r²SCAN run on HfSiO4 (I41/amd), N on O's site next to Si on Hf's site, in its lowest form at each charge (remark: not checked against measurements) finished: relaxation volume (charge 0) = -10.0 Å³
r²SCAN run on cubic yttrium oxide, Al incorporated on the Y sublattice complexed with Hf incorporated on the Y sublattice, ground-state configuration in each charge state (remark: not checked against measurements) finished: relaxation volume (charge -1, Fermi level at the valence band top) = -1.4 Å³, relaxation volume (charge -1, Fermi level at the conduction band bottom) = -5.7 Å³, slope of the formation energy with tensile biaxial strain in the (001) plane (charge -1, Fermi level at the valence band top, minimum over orientations) = -35 meV/%, slope of the formation energy with tensile biaxial strain in the (001) plane (charge -1, Fermi level at the valence band top, maximum over orientations) = 61 meV/%, slope of the formation energy with tensile strain under uniaxial stress along [110] (charge -1, Fermi level at the valence band top, minimum over orientations) = -41 meV/%, slope of the formation energy with tensile strain under uniaxial stress along [110] (charge -1, Fermi level at the valence band top, maximum over orientations) = 77 meV/%
HSE06 run on α-Al2O3 (R-3c), F on O's site next to Zn on Al's site, in its lowest form at each charge (remark: not checked against measurements) finished: relaxation volume (charge -2, Fermi level at the valence band top) = 12.3 Å³, relaxation volume (charge -2, Fermi level at the conduction band bottom) = -4.2 Å³, slope of the formation energy with tensile biaxial strain in the (001) plane (charge -2, Fermi level at the valence band top) = -509 meV/%, slope of the formation energy with tensile strain under uniaxial stress along [100] (charge -2, Fermi level at the valence band top, minimum over orientations) = -224 meV/%, slope of the formation energy with tensile strain under uniaxial stress along [100] (charge -2, Fermi level at the valence band top, maximum over orientations) = -153 meV/%
r²SCAN run on bromellite (beryllium oxide), B interstitial defect, at the energy minimum of the migration path (remark: depends on the cell's size; an unsure charge correction; not checked against measurements) finished: relaxation volume (charge +3, Fermi level at the valence band top) = 6.3 Å³, relaxation volume (charge +3, Fermi level at the conduction band bottom) = 30.0 Å³